Calculated properties

intermetallic NbCo6Al5 in Cmmm | HSE | magnetic moment: 0.36 μB/atom
Ca2AgHgAs2 in P-6m2 | r²SCAN | theoretical density: 6.361 g/cc | mean nearest-neighbour distance: 2.871 Å | cell parameter a: 4.638 Å | c-axis length: 7.547 Å | mean distance between the mercury site and the 3 closest atoms: 2.678 Å
Y5Ti3N8 (yttrium titanium nitride) in I4/mmm, C2/m site ordering, fraction of unlike pairs = 58% | r²SCAN | average volume per atom: 12.6 Å3/atom
L10 TiRh | r2SCAN+rVV10 | computed band gap Eg: 0.00 eV; vs experiment: TiRh (phase not stated): band gap 0 eV (a metal, no gap)